Calculated properties

At the r²SCAN level, CuAu5Zn4 (space group #123) shows an optical reflectivity R at 450 nm of 62 %, an optical reflectivity R at 550 nm of 66 %, an optical reflectivity R at 633 nm of 81 % and an optical reflectivity R at 650 nm of 84 %.
At the r²SCAN level, SrAg2Ga (space group #62) shows an optical reflectivity R at 450 nm of 65 %, an optical reflectivity R at 550 nm of 62 %, an optical reflectivity R at 633 nm of 61 % and an optical reflectivity R at 650 nm of 61 %.
At the r²SCAN level, Sc4TaIr5 (space group #123) shows an optical reflectivity R at 450 nm of 36 %, an optical reflectivity R at 550 nm of 45 %, an optical reflectivity R at 633 nm of 59 % and an optical reflectivity R at 650 nm of 61 %.
According to r²SCAN, Ti2Ru (space group #63) has an optical reflectivity R at 450 nm of 57 %, an optical reflectivity R at 550 nm of 57 %, an optical reflectivity R at 633 nm of 56 % and an optical reflectivity R at 650 nm of 55 %.
At the r²SCAN level, Rh4Pd2Sn2B (space group #139) shows an optical reflectivity R at 450 nm of 57 %, an optical reflectivity R at 550 nm of 59 %, an optical reflectivity R at 633 nm of 63 % and an optical reflectivity R at 650 nm of 63 %.
At the r2SCAN+rVV10 level, Zr2As5 (space group #63) shows an optical reflectivity R at 450 nm of 51 %, an optical reflectivity R at 550 nm of 53 %, an optical reflectivity R at 633 nm of 54 % and an optical reflectivity R at 650 nm of 54 %.
According to r2SCAN+U, Sr2FeZrO6 (space group Fm-3m) has an optical reflectivity R at 450 nm of 12 %, an optical reflectivity R at 550 nm of 6 %, an optical reflectivity R at 633 nm of 7 % and an optical reflectivity R at 650 nm of 7 %.
At the r²SCAN level, filled skutterudite CaRu4As12 shows an optical reflectivity R at 450 nm of 47 %, an optical reflectivity R at 550 nm of 48 %, an optical reflectivity R at 633 nm of 43 % and an optical reflectivity R at 650 nm of 42 %.